the F-loss channel forming CH$_{3}$CFCF$_{3}$⁻ in DEA to gaseous CF$_{3}$CF$_{2}$CH$_{3}$ (parent molecule: 1,1,1,2,2-pentafluoropropane) was studied in B2GP-PLYP-D3(BJ)//ωB97X-D3(BJ) (remark: not checked against measurements), where its 0 K thermochemical limit for the reaction equals 3.77 eV.
Within PBE0-D3(BJ), gaseous Mo(O)HBr2 is found to have a coordination bond length Mo-O, central atom to ligand of 1.639 Å, a coordination bond length Mo-H, central atom to ligand of 1.664 Å, a coordination bond length Mo-Br, central atom to ligand of 2.394 Å, an intrinsic atomic orbital charge on the central Mo of 1.15 e and a central-atom Mo charge from Bader charge analysis of 1.91 e.